Simulation summary

Task: estimate the DFT-PBEsol result for the (11-20) surface of SnSi2CGe2 (space group P3m1) (7.6 Å film) (remark: doubtful).
Answer: WF 4.6 eV

Q: What does PBEsol+D3(BJ) give for a (11-20)-oriented trigonal InBPAs surface (space group P3m1) (5.6 Å film)?
A: The WF is 5.0 eV.

Q: What does DFT-PBE give for a (11-20)-oriented rhombohedral Hf<sub>2</sub>NP surface (space group R-3m) (6.8 Å film)?
A: The WF is 3.8 eV.

Task: estimate the AM05 result for a (010) thin film of NiSi (about 10 Å thick, with Pt for the outermost Ni).
Answer: WF 4.9 eV

Q: What does PBE+D3(BJ) give for a two-dimensional crystal of hexagonal NbO<sub>2</sub> (space group P6<sub>3</sub>/mmc) (2 layers)?
A: The WF is 7.1 eV.

Task: estimate the DFT-PBE result for a (010)-oriented orthorhombic HfVSi<sub>4</sub> surface (space group Amm2) (7.1 Å film).
Answer: WF 4.6 eV

Task: estimate the DFT (LDA) result for the (110) surface of CrB4 (space group Immm) (9.7 Å film).
Answer: WF 5.5 eV

Q: What does DFT-PBEsol give for the (11-20) surface of WC-type CrC (space group P-6m2) (5.3 Å film) (remark: doubtful)?
A: The WF is 4.3 eV.

Task: estimate the DFT-PBEsol result for a (0001) thin film of CrSn<sub>2</sub> (about 7 Å thick, with Mo for the outermost Cr).
Answer: WF 4.4 eV

Q: What does DFT (r2SCAN) give for a two-dimensional crystal of HfZr<sub>3</sub>Sn<sub>4</sub>Te<sub>16</sub>?
A: The WF is 5.3 eV.

Task: estimate the DFT-PBEsol result for a (010)-oriented orthorhombic TiTaMo<sub>2</sub> surface (space group Imm2) (4.4 Å film).
Answer: WF 4.5 eV

Task: estimate the DFT-PBEsol result for a (0001)-oriented hexagonal Mn<sub>3</sub>Pt surface (space group P6<sub>3</sub>/mmc) (8.0 Å film) (remark: doubtful).
Answer: WF 5.4 eV

Q: What does DFT-PBE give for a (010)-oriented orthorhombic NiGe surface (3.5 Å film)?
A: The WF is 4.8 eV.

Q: What does DFT-PBEsol give for a (11-20)-oriented trigonal BaSrGa<sub>3</sub>Al surface (space group P3m1) (6.6 Å film)?
A: The WF is 3.3 eV.

Q: What does DFT (r2SCAN) give for a (11-20)-oriented rhombohedral NiCoO<sub>2</sub> surface (space group R-3m) (4.2 Å film)?
A: The WF is 4.7 eV.

Task: estimate the DFT-PBE result for a (100)-oriented monoclinic Fe<sub>2</sub>GeSi surface (space group P2<sub>1</sub>) (4.6 Å film).
Answer: WF 4.5 eV